{"formula": "SrSnV2O8", "sg": "C2/c", "case": "temp. 600 K", "xc": "r²SCAN", "frequency at 50% cumulative lattice thermal conductivity [1/cm]": 57, "frequency at 90% cumulative lattice thermal conductivity [1/cm]": 735}
{"formula": "KBiS2 (potassium bismuth sulfide)", "sg": "R-3m", "xc": "r2SCAN+rVV10", "u_rms,∥c(K, 298 K) [angstrom]": 0.119, "rms thermal displacement of K atoms normal to the c axis at 298 K [angstrom]": 0.130, "u_rms,∥c(Bi, 298 K) [angstrom]": 0.115, "rms thermal displacement of Bi atoms normal to the c axis at 298 K [angstrom]": 0.107, "u_rms,∥c(S, 298 K) [angstrom]": 0.103, "rms thermal displacement of S atoms normal to the c axis at 298 K [angstrom]": 0.110}
{"formula": "Cu3TaTe2Se2", "sg": "Cmm2", "case": "holes", "xc": "r2SCAN+SOC", "peak τ-scaled power factor σS²/τ at 300 K under the constraint abs(S) ≥ 100 μV K⁻¹ [×10¹⁰ W/(m K² s)]": 2.6}
{"formula": "Nb5Pd4P4", "sg": "I4/m", "xc": "r²SCAN", "ω_p [eV]": 2.6, "RMS Fermi speed [×10⁶ m/s]": 0.31, "spin-summed density of states at the Fermi energy [per eV per atom]": 0.41, "total e–ph coupling constant": 0.43, "transport electron-phonon coupling constant": 0.43, "λ_tr-weighted median phonon energy [meV]": 17}
{"formula": "PrCuSn", "sg": "P6_3/mmc", "xc": "HSE", "intrinsic carrier concentration at 300 K [cm^-3]": 7.5e+20, "intrinsic carrier concentration at 600 K [cm^-3]": 8e+20, "intrinsic carrier concentration at 900 K [cm^-3]": 8.8e+20}
{"formula": "K3VO(CO3)(O2)2", "sg": "Cm", "xc": "r²SCAN", "remark": "signs depend on the cell's orientation", "piezoelectric constant d31 [pC/N]": -0.5, "piezoelectric constant d32 [pC/N]": -3.0, "piezoelectric constant d33 [pC/N]": 3.6, "piezoelectric constant d35 [pC/N]": 3.1}
{"formula": "AgAsSe3F6", "sg": "C2/m", "xc": "r2SCAN+rVV10", "axial strain ε_a (%) at a volume strain of 1%": 0.33, "percent change in lattice parameter b per 1% change in volume": 0.40, "relative change in cell parameter c (%) for a relative volume change of 1%": 0.27}
{"formula": "SrRhIrO6", "sg": "P312", "xc": "r²SCAN", "remark": "may be too low, without LO-TO splitting", "phonon cutoff frequency [1/cm]": 666}